## AgSScSe (Cm), ε$_{biax}$ = -1% in the (010) plane
r2SCAN meta-GGA results
remark: without LO-TO splitting
highest phonon wavenumber at q = 0 (without LO–TO splitting): 309 cm⁻¹

## ferruccite (BF$_{4}$Na) (Cmcm), under 4.5 GPa
DFT (PBEsol) results
remark: without LO-TO splitting
highest phonon wavenumber at q = 0 (without LO–TO splitting): 1112 cm⁻¹

## Sc-Pd-Pt-Zn compound ScPdPtZn (F$\bar{4}$3m)
DFT-LDA results
remark: without LO-TO splitting
highest phonon wavenumber at q = 0 (without LO–TO splitting): 259 cm⁻¹

## palladium silver gallium phosphide (Pd$_{4}$AgGaP) (P4/mmm)
PET-OMat-S (machine-learned potential) results
remark: without LO-TO splitting
highest phonon wavenumber at q = 0 (without LO–TO splitting): 321 cm⁻¹

## FeNi5 (P-62m)
MEAM (force field) results
remark: without LO-TO splitting
highest phonon wavenumber at q = 0 (without LO–TO splitting): 297 cm⁻¹

## GeIr$_{4}$Si (P4mm)
DFT (PBEsol) results
remark: without LO-TO splitting
highest phonon wavenumber at q = 0 (without LO–TO splitting): 465 cm⁻¹

## mercury cadmium sulfide (Hg$_{2}$Cd$_{3}$S$_{5}$) (R3m)
Stillinger-Weber (force field) results
remark: without LO-TO splitting
highest phonon wavenumber at q = 0 (without LO–TO splitting): 375 cm⁻¹

## YAP (AlO$_{3}$Y), under 9 GPa
r2SCAN meta-GGA results
remark: without LO-TO splitting
highest phonon wavenumber at q = 0 (without LO–TO splitting): 784 cm⁻¹